Simulation summary

[MACE-MPA-0 (machine-learned potential)] Cs2TlInBr4 [P2/m]: minimum optical phonon frequency ω_min at the Γ point (imaginary modes negative) = -25.95 1/cm
[SevenNet-l3i5 (machine-learned potential)] CdHe2TiF6 [Fm-3m]: minimum optical phonon frequency ω_min at the Γ point (imaginary modes negative) = -136.0 1/cm
[GGA-PBEsol] ZnAl2SnN4 [I-4]: minimum optical phonon frequency ω_min at the Γ point (imaginary modes negative) = 166.9 1/cm, directionally averaged lattice thermal conductivity κ_L at 300 K = 50.06 W m⁻¹ K⁻¹, lattice thermal conductivity perpendicular to the c axis at 300 K = 49.99 W m⁻¹ K⁻¹, directionally averaged lattice thermal conductivity at 300 K without isotope scattering = 53.92 W m⁻¹ K⁻¹
[HSE] indium(I) chloride (InCl) [P63/mmc]: minimum optical phonon frequency ω_min at the Γ point (imaginary modes negative) = -73.65 1/cm
[r²SCAN] MnRuPdAl [F-43m], on the lattice of MnRuNiAl: minimum optical phonon frequency ω_min at the Γ point (imaginary modes negative) = 226.3 1/cm
[GGA-PBEsol] CuAuAgIn [I-4m2], on the lattice of PdAuAgIn: minimum optical phonon frequency ω_min at the Γ point (imaginary modes negative) = 90.46 1/cm
[GGA-PBEsol] RuAgZn2 [P4/mmm]: minimum optical phonon frequency ω_min at the Γ point (imaginary modes negative) = 104.8 1/cm, basal-plane ρ_e-ph at 300 K = 5.065 micro-ohm cm, phonon resistivity ρ_ph parallel to c at T = 300 K = 11.30 micro-ohm cm, λ_e-ph = 0.116, electronic mean free path ℓ at 300 K = 22.68 nm
[GGA-PBEsol] LiNbRhTl [F-43m]: minimum optical phonon frequency ω_min at the Γ point (imaginary modes negative) = 154.1 1/cm, birefringence Δn (n_e − n_o) = 0.000
[CHGNet 0.3.0 (machine-learned potential)] cubic tetranickel nitride: minimum optical phonon frequency ω_min at the Γ point (imaginary modes negative) = -140.8 1/cm
[SevenNet-0 (machine-learned potential)] FeInAl2 [I4/mmm]: minimum optical phonon frequency ω_min at the Γ point (imaginary modes negative) = 85.73 1/cm
[r²SCAN] Ca4AsSbO [I4mm], +1.6% biaxial strain in the (100) plane: minimum optical phonon frequency ω_min at the Γ point (imaginary modes negative) = 87.67 1/cm
[HSE] W3Rh5 [Amm2]: minimum optical phonon frequency ω_min at the Γ point (imaginary modes negative) = 100.1 1/cm
[SG4] LaCu2Sn3 [P6/mmm]: minimum optical phonon frequency ω_min at the Γ point (imaginary modes negative) = -33.34 1/cm
[GGA-PBEsol] Nb3Au2 [I4/mmm], +2.4% biaxial strain in the (001) plane, other dimensions held: minimum optical phonon frequency ω_min at the Γ point (imaginary modes negative) = 87.98 1/cm
[MACE-MPA-0 (machine-learned potential)] CsRbCa2Bi2 [P4mm]: minimum optical phonon frequency ω_min at the Γ point (imaginary modes negative) = 45.12 1/cm
[HISS] HfTiSi [P4/nmm], +1.6% uniaxial strain along [110]: minimum optical phonon frequency ω_min at the Γ point (imaginary modes negative) = 109.2 1/cm
[PET-OMAD-S (machine-learned potential)] MgBeGe2P4 [I-4]: minimum optical phonon frequency ω_min at the Γ point (imaginary modes negative) = 110.0 1/cm
[GGA-PBEsol] La6InPb3 [Pmm2]: minimum optical phonon frequency ω_min at the Γ point (imaginary modes negative) = 19.02 1/cm
[optB88-vdW] 4H-elemental silver [P63/mmc], +1% biaxial strain in the (0001) plane: minimum optical phonon frequency ω_min at the Γ point (imaginary modes negative) = 50.82 1/cm
[PET-MAD-S 1.6 (machine-learned potential)] Pb3Ge5 [R3m]: minimum optical phonon frequency ω_min at the Γ point (imaginary modes negative) = 20.84 1/cm
[GGA-PBEsol] ordered In0.6Al0.4P0.4Sb0.6 [R3m], +3% uniaxial strain along [1-100]: minimum optical phonon frequency ω_min at the Γ point (imaginary modes negative) = 25.58 1/cm
[CHGNet 0.3.0 (machine-learned potential)] NiGaO3 [P63/mmc]: minimum optical phonon frequency ω_min at the Γ point (imaginary modes negative) = -72.05 1/cm
[r²SCAN] K2NaLuF6 [I4/m], on the lattice of Rb2NaLuF6: minimum optical phonon frequency ω_min at the Γ point (imaginary modes negative) = -50.60 1/cm, average ε_∞ = 1.959, static refractive index n(0) averaged over directions = 1.400, birefringence Δn (n_e − n_o) = 0.004
[GGA-PBEsol] BaPb2V6O18 [C2], +1.5% shear strain between [001] and [010]: minimum optical phonon frequency ω_min at the Γ point (imaginary modes negative) = 31.17 1/cm